First-principles data

Q: What does MACE-MPA-0 (machine-learned potential) give for CoRuP2 (space group P21/m)?
A: The isotropic shear modulus μ (Hill approximation) is 72.15 GPa, the Hill-averaged Young's modulus is 190.2 GPa, the Poisson's ratio from the Hill-averaged bulk and shear moduli is 0.318, the longitudinal acoustic velocity (polycrystalline average) is 6.098 km s⁻¹, the shear sound speed (polycrystalline) is 3.149 km s⁻¹ and the ΘD (elastic) is 450.3 K.

Task: estimate the DFT (r2SCAN) result for a neutral phosphorus vacancy defect (site 1 of 4) in In5AlP4Sb2 (space group #156) (36 atoms per supercell, pure elements as reference) (remark: doubtful).
Answer: formation enthalpy 2.2 eV

Task: estimate the DFT (PBEsol) result for neutral vanadium on the molybdenum site in TaVMoC2 (space group #160) (supercell of 35 atoms).
Answer: density of states within about 0.4 eV of the Fermi energy 0.581 states/eV per atom

Task: estimate the DFT (PBEsol) result for TiV2N (space group P4/nmm).
Answer: cell volume per atom 11 Å³/atom

Task: estimate the BEEF-vdW result for SnSi5 (space group #156).
Answer: density of states within about 0.4 eV of the Fermi energy 0.102 states/eV per atom

Q: What does DFT (r2SCAN) give for the (100) AgAl surface (space group #123) (7.1 Å thick film)?
A: The average nearest-neighbor distance ⟨dNN⟩ is 2.730 Å, the film thickness t from the outermost nuclear positions is 5.531 Å and the minimum atomic pair distance r_min is 2.640 Å.

Q: What does DFT (PBEsol) give for ScMn2Al4 (space group #139)?
A: The magnetic moment per atom is 0.5 μB per atom.

Q: What does EV93 give for a neutral Au-on-Ir antisite (site 3 of 3) in Ir5AuZn6 (space group Immm) (24-atom cell)?
A: The density of states within about 0.4 eV of the Fermi energy is 0.364 states/eV per atom.